DFT results

1. Hf[N(CH3)2]4 on pristine Ta(110), adsorbed as the whole molecule, 0.81 per square nanometre: vdW-DF2 shortest N_ads–Ta_surf bond distance 2.33 Å